With DFT-r2SCAN, we obtain for an In vacancy near the interface of Al2O3 on cation-terminated In0.5Ga0.5As(001) (9.3 Å into the In0.5Ga0.5As from interface 2, the lower cation-terminated (001) face of In0.5Ga0.5As against Al2O3, at a site bonded to 4 As) (remark: one site in one model; one charge is only metastable; the defect moves or rebonds away from this site; the same calculation in HSE06 missed its lab check) a transition level above valence band of In0.5Ga0.5As (+3/+2) of -0.04 eV, a transition level above valence band of In0.5Ga0.5As (+3/+1) of -0.22 eV and a transition level above valence band of In0.5Ga0.5As (+2/+1) of -0.39 eV.